tetragonal TiNb₃C₂N₂ (space group P4/mmm, #123)
functional: r²SCAN-L
DOS near EF (about ±0.2 eV): 0.398 states/eV per atom

YAuGe (space group P63mc)
functional: GGA-PBEsol
DOS near EF (about ±0.2 eV): 0.252 states/eV per atom